crystal & space group & system & theory & remark & result \\
\hline
trigonal Hf2TiTe6 & P-3m1 & -2% biaxial strain parallel to (0001) & optB88-vdW & - & N(E) within ~0.2 eV of EF 0.376 states/eV per atom \\
monoclinic Ni3Sn4 & C2/m & under 10 GPa & r2SCAN-L & - & N(E) within ~0.2 eV of EF 0.372 states/eV per atom \\
tetragonal CaAgInSi2 & I-4m2 & - & PBEsol & doubtful & N(E) within ~0.2 eV of EF 0.438 states/eV per atom \\
orthorhombic AgAl5 & Pmmm & - & HSE06 & - & N(E) within ~0.2 eV of EF 0.277 states/eV per atom \\
hexagonal YTi3 & P63/mmc & - & optB88-vdW & - & N(E) within ~0.2 eV of EF 1.325 states/eV per atom \\
AlB2-type zirconium diboride & - & +6.75% [11-20]/[1-100] shear strain & r²SCAN & - & N(E) within ~0.2 eV of EF 0.096 states/eV per atom; elastic strain energy 38.60 meV per atom; shear stress 17.63 GPa \\
YHfAs & P4/nmm & - & PBEsol & - & N(E) within ~0.2 eV of EF 0.786 states/eV per atom; arithmetic mean of the Voigt and Reuss shear moduli 56.62 GPa; polycrystalline Young's modulus (Hill) 143.8 GPa; second-order elastic constant C11 152.7 GPa; second-order elastic constant C12 97.72 GPa; second-order elastic constant C13 59.82 GPa \\
tetragonal MnOsAl & P4/nmm & [100] axis strained by +2%, remaining dimensions unchanged & PBEsol & - & N(E) within ~0.2 eV of EF 0.899 states/eV per atom; elastic strain energy 6.049 meV per atom; uniaxial stress (tension positive) 7.709 GPa \\
PtAgZn6 & P-6m2 & - & HSE12s+SOC & - & N(E) within ~0.2 eV of EF 0.239 states/eV per atom \\
tetragonal Pd4AuCu & P4/mmm & - & HSE12s & - & N(E) within ~0.2 eV of EF 0.514 states/eV per atom \\
tetragonal TiAg2In4 & P4/mmm & - & PBEsol & - & N(E) within ~0.2 eV of EF 0.432 states/eV per atom; arithmetic mean of the Voigt and Reuss shear moduli 34.27 GPa; polycrystalline Young's modulus (Hill) 90.27 GPa; second-order elastic constant C11 134.3 GPa; second-order elastic constant C12 40.84 GPa; second-order elastic constant C13 67.09 GPa \\
hexagonal Co4PtNi & P6/mmm & under 6 GPa & MS-B86bl & - & N(E) within ~0.2 eV of EF 0.744 states/eV per atom; electron spin polarization in an energy window around EF -62.99 %; max. atomic spin moment ms 1.976 Bohr magnetons \\
trigonal HfZrS3Te & P3m1 & - & vdW-DF2 & - & N(E) within ~0.2 eV of EF 0.277 states/eV per atom \\
trigonal MoIr2Si2 & P-3m1 & - & OFR2 & - & N(E) within ~0.2 eV of EF 0.752 states/eV per atom \\
AuCd-type MoPt & - & - & LDA & - & N(E) within ~0.2 eV of EF 0.752 states/eV per atom; mean Fermi speed 3.667 10⁵ m/s \\
TaRh2 & Cmmm & -1.6% biaxial strain in the (001) plane & HSEsol+SOC & - & N(E) within ~0.2 eV of EF 0.322 states/eV per atom; elastic strain energy 10.96 meV per atom; mean in-plane normal stress in the tension-positive convention -7.743 GPa \\
monoclinic NbVB8 & C2/m & under 6 GPa & LDA+SOC & - & N(E) within ~0.2 eV of EF 0.313 states/eV per atom \\
cubic ZrIrCuAl & F-43m & - & HSE06 & - & N(E) within ~0.2 eV of EF 0.603 states/eV per atom; mean Fermi speed 4.169 10⁵ m/s; arithmetic mean of the Voigt and Reuss shear moduli 35.59 GPa; polycrystalline Young's modulus (Hill) 100.1 GPa; second-order elastic constant C11 216.4 GPa; second-order elastic constant C12 157.2 GPa \\
MnFeGa & I4mm & - & PBEsol & - & N(E) within ~0.2 eV of EF 1.070 states/eV per atom; mean Fermi speed 1.869 10⁵ m/s; electron spin polarization in an energy window around EF 64.22 %; arithmetic mean of the Voigt and Reuss shear moduli 61.66 GPa; polycrystalline Young's modulus (Hill) 165.7 GPa; second-order elastic constant C11 199.4 GPa \\
monoclinic Ti2TaVC4 & P2/m & - & HSE06 & - & N(E) within ~0.2 eV of EF 0.289 states/eV per atom \\
In2Ga2N3As & Pmm2 & +2.4% biaxial strain in the (010) plane & optB86b-vdW & - & N(E) within ~0.2 eV of EF 0.119 states/eV per atom \\
cubic VO2 (vanadium dioxide) & Fm-3m & constrained to the CrO2 lattice & r²SCAN & - & N(E) within ~0.2 eV of EF 0.602 states/eV per atom; mean Fermi speed 1.526 10⁵ m/s; electron spin polarization in an energy window around EF 100 %; max. atomic spin moment ms 1.042 Bohr magnetons \\
hexagonal Lu4SnC2Bi & P-6m2 & - & WC & - & N(E) within ~0.2 eV of EF 0.350 states/eV per atom \\
trigonal PdAuAgSn2 & P3m1 & - & r²SCAN & - & N(E) within ~0.2 eV of EF 0.301 states/eV per atom; orientationally averaged unscreened plasma frequency 5.753 eV; intraband plasma frequency ωp (E ∥ ab) 6.305 eV; unscreened plasma frequency along c 4.447 eV; directionally averaged resistivity–mean free path product 14.43 10⁻¹⁶ Ω m²; bulk resistivity × MFP, basal plane 12.35 10⁻¹⁶ Ω m² \\
cubic Y4O & Pm-3m & constrained to the La4O lattice & HSE06 & doubtful & N(E) within ~0.2 eV of EF 1.306 states/eV per atom \\
tetragonal IrPt2Pd & P4/mmm & constrained to the CoPt2Pd lattice & r²SCAN & doubtful & N(E) within ~0.2 eV of EF 1.566 states/eV per atom \\
tetragonal ScSbS & P4/nmm & - & WC & - & N(E) within ~0.2 eV of EF 0.407 states/eV per atom \\
tetragonal TiTa2 & I4/mmm & constrained to the TiV2 lattice & N12 & - & N(E) within ~0.2 eV of EF 1.490 states/eV per atom; mean Fermi speed 4.244 10⁵ m/s; orientationally averaged unscreened plasma frequency 8.580 eV; intraband plasma frequency ωp (E ∥ ab) 8.940 eV; unscreened plasma frequency along c 7.812 eV; directionally averaged resistivity–mean free path product 3.595 10⁻¹⁶ Ω m² \\
trigonal WV3N4 & P3m1 & - & HISS+SOC & - & N(E) within ~0.2 eV of EF 0.264 states/eV per atom \\
orthorhombic PdNi2AgSn2 & Cmmm & +2.4% biaxial strain parallel to (100) & BEEF-vdW & - & N(E) within ~0.2 eV of EF 0.557 states/eV per atom; elastic strain energy 7.293 meV per atom; mean in-plane normal stress in the tension-positive convention 2.786 GPa \\
NbN & Cm & - & revTPSS & - & N(E) within ~0.2 eV of EF 0.358 states/eV per atom; mean Fermi speed 2.759 10⁵ m/s \\
tetragonal ZrSn2 & I4/mcm & - & r2SCAN+D3(BJ)+SOC & - & N(E) within ~0.2 eV of EF 0.399 states/eV per atom \\